Computed values

With DLPNO-CCSD(T)/CBS//B3LYP-D4 plus ωB97M-V/SMD solvation, we obtain for the silicon nitride wet-etch step in which two HF molecules cleave the Si-N bond of the model cluster Si(NH2)F2-NHSiH3 in water (with 3 extra water molecules treated explicitly, 1 mol L⁻¹ preassembled etchant, via an associative pathway) (remark: this method missed its lab check; in ωB97M-V/SMD it lies below a neighboring minimum, so is no barrier from that side) a G(TS3, 2 H transfers) − ΣG(isolated reactants) at 25 °C of -42.7 kJ/mol. With ωB97M-V/SMD//B3LYP-D4, we obtain for the aqueous oxidation of the Si-P bond of Si(OH)3-PH2 (a cluster model of phosphorus-doped silicon) by peracetic acid (3 extra explicit H2O, [etchant] = 1 M, multistep oxidation pathway) (remark: this method missed its lab check; in ωB97M-V/SMD it lies below a neighboring minimum, so is no barrier from that side) a G_rel of TS3 (breaking Si···P bond, 4 H transfers, zero at separated reactants, 25 °C) of -297.7 kJ/mol. With ωB97M-V/SMD//B3LYP-D4, we obtain for H3PO4-promoted Si–O bond cleavage by water in the zirconium silicate cluster Si(OH)3-OZr(OH)3 in aqueous solution (extra explicit waters: 3, etchant: 1 M, mechanism: associative) (remark: this method missed its lab check; includes the metal's uptake of water; the metal may hold too few waters; forms with a further bridge, which can be much lower, were left out) a ΔG(separated reactants → Si-O cleavage TS3) at 25 °C of 11.0 kJ/mol. With ωB97M-V/C-PCM//B3LYP-D4, we obtain for the oxidative attack of H2O2 on the Ga–P bond of the Ga(OH)2(H2O)–PH2 cluster model of GaP in water (etchant 1 mol dm⁻³, 1 additional explicit solvent water, stepwise oxidation) (remark: this method missed its lab check; probably too high, as this functional overestimates saddles with a long O-O bond; includes the metal's uptake of water; the metal may hold too few waters) a Gibbs free energy of TS3 relative to separated reactants, P-O formation with Ga-P and O-O cleavage and H transfer, at 25 °C of 87.8 kJ/mol. Calculations on H2O attack and B-N bond breaking in B(OH)2-NHBH2 (cluster representing boron nitride), in water (model with 3 extra explicit waters, reacting associatively in pure water) with DLPNO-CCSD(T)/CBS//B3LYP-D4 plus ωB97M-V/SMD solvation (remark: this method missed its lab check; in ωB97M-V/SMD it lies below a neighboring minimum, so is no barrier from that side) yield a ΔG(separated reactants → B-N cleavage TS3) at 25 °C of 65.2 kJ/mol. Calculations on the Si–N scission reaction between F⁻ and a water-solvated silicon nitride cluster (Si(NH2)3-NH2) (extra explicit waters: 4, etchant: 1 M, mechanism: associative) with ωB97M-V/SMD//B3LYP-D4 (remark: this method missed its lab check) yield a ΔG(separated reactants → Si-N cleavage TS3) at 25 °C of 46.9 kJ/mol and a ΔG of the product complex vs. separated reactants (25 °C) of -17.3 kJ/mol. Calculations on hydrolytic Si–Si scission of SiF3-Si(GeH3)3, a cluster model for SiGe, in water (model with 3 extra explicit waters, reacting associatively in pure water) with ωB97M-V/SMD//B3LYP-D4 (remark: this method missed its lab check; in ωB97M-V/SMD it lies below a neighboring minimum, so is no barrier from that side) yield a G(TS3, 2 H transfers) − ΣG(isolated reactants) at 25 °C of 65.1 kJ/mol. Calculations on H3O⁺-assisted hydrolysis of SiF3–OSiH3 (a cluster mimicking SiO2) at the Si–O bond in water (1 extra explicit H2O, 1 M etchant, associative mechanism) with PBE0-D3(BJ)/SMD//B3LYP-D4 (remark: this method missed its lab check; in ωB97M-V/SMD it lies below a neighboring minimum, so is no barrier from that side; with so few waters the separated reactants lie too high, so the etchant seems too reactive) yield a ΔG(separated reactants → Si-O cleavage TS3) at 25 °C of 83.5 kJ/mol. With ωB97M-V/SMD//B3LYP-D4, we obtain for Si–As bond cleavage in SiF3–AsH2 (cluster model of As-doped Si) by aqueous OH⁻ (extra explicit waters: 3, etchant: 1 M, mechanism: associative) (remark: this method missed its lab check; in ωB97M-V/SMD it lies below a neighboring minimum, so is no barrier from that side) a G_rel of the 3rd TS (H transfer, T = 25 °C, zero at separated reactants) of -28.6 kJ/mol and a fourth transition-state free energy with respect to infinitely separated reactants (hydrogen transfer, 25 °C) of -20.9 kJ/mol. Calculations on the aqueous cleavage of the Si-O bond of Si(OSi(OH)3)F2-OSi(OH)3 (a cluster model of SiO2) by HF2⁻ (extra explicit waters: 3, etchant: 1 M, mechanism: associative) with LC-ωPBE-D3(BJ)/SMD//B3LYP-D4 (remark: this method missed its lab check; in ωB97M-V/SMD it lies below a neighboring minimum, so is no barrier from that side) yield a G_rel of the 3rd TS (H transfer, T = 25 °C, zero at separated reactants) of -2.2 kJ/mol.